- cesium gold chloride (Cs3AuCl2) [No. 139]: PBEsol E_form -1.4 eV per atom
- ZrAl2Ga [I4/mmm]: PBEsol E_form -0.5 eV per atom
- MoWRh4Cu2 intermetallic [No. 65]: PET-MAD-S 1.6 (machine-learned potential) E_form -0.1 eV per atom
- Al3BP3Sb [No. 25]: LDA E_form -0.2 eV per atom
- zircon-type calcium chromate: r2SCAN+rVV10 (remark: doubtful: it includes the strain energy of another functional's geometry) E_form -2.5 eV per atom; vs measured: formation enthalpy = -1379 kJ/mol, or -2.382 eV/atom (tetragonal)
- Ba2Li2CoO2Se2 [No. 139]: PBEsol E_form -1.7 eV per atom
- BeMgGeTe4 [No. 82]: PET-MAD-S 1.6 (machine-learned potential) E_form -0.4 eV per atom
- BaPbBiTaO6 [No. 8]: LDA E_form -2.5 eV per atom